Simulation summary

- orthorhombic AuMgSr in Pnma: DFT (PBEsol) cell volume per atom 25.6 Å³ per atom